| Formula | Symmetry | System | Method | Result |
|---|---|---|---|---|
| PbCdS2 | #156 | - | rSCAN | E_f -0.61 eV/atom |
| S | R-3 | at 1.5 GPa | LDA | hole effective mass mh* harmonically averaged over directions 2.500 m_0 |
| In7GaSb8 | #115 | +0.8% uniaxial deformation along [110] | r²SCAN | length of lattice vector a 4.614 Å; c-axis length 25.96 Å; D_calc 5.552 g/cc; mean nearest-neighbour (NN) spacing 2.813 Å; shortest center-to-vertex distance in the Ga coordination polyhedron 2.721 Å; longest Ga–neighbour distance in the first coordination sphere 2.721 Å |
| Mg3HgSSe3 | #6 | - | PET-OMAD-S (machine-learned potential) | E_f -0.99 eV/atom |